First-principles data

## Dy4Pt4BiSb3 [P-43m]
DFT-PBEsol results
remark: doubtful
mean density of states in a window of roughly ±0.4 eV centred on EF: 1.997 states/eV per atom

## CrGa2Se4 [P-3m1], keeping the CrGa2S4 lattice
DFT-HSE06 results
net magnetization: 0.6 μB per atom